First-principles data

D019 Ir3W [#194], platinum dopant on an iridium site, 1 in 18 / DFT (r2SCAN) / unit cell dimension a: 5.512 Å / unit-cell edge length c: 4.406 Å / average bond length at the dopant site (12 nearest neighbors): 2.751 Å / volume change per atom: 0.304 %